Computed values

P dopant at the fcc-Cu Σ19[1-10](331) STGB, one solute atom per 1.11 nm² by DFT (r2SCAN) (remark: this method missed its lab check) → segregation energy at the most stable site, relative to a substitutional site in bulk Cu (negative = favorable segregation) -0.53 eV